Crystal & System & Theory & Remark & Initial-state contribution to the W 4f7/2 core-level shift relative to W bonded to 6 F in gas-phase WF$_{6}$ [eV] \\
\hline
α-quartz SiO$_{2}$(10$\bar{1}$0) bearing 7.6 vicinal Si-OH per nm² & W atom (in F5W; bonded to 5 F, and to O of the surface) of the adsorbed product of the step O-H* + WF6 → O-WF5* + HF, adsorbed at a surface density of 0.76 × 10¹⁴ per cm² & r²SCAN ΔSCF on r²SCAN+rVV10 geometries & not checked against measurements; the product may have lower forms; less sure for a transition metal in a compound & -0.52 \\